Calculated properties

NaCl-type ThSb by r2SCAN+rVV10 → computed band gap 0.0 eV
LiAl5S8 (F-43m) by r2SCAN → computed band gap 2.6 eV
PdS2O7 (I4/m) by vdW-DF-cx → computed band gap 0.3 eV
TiSnO4 (Pmc2_1) by r2SCAN → computed band gap 3.0 eV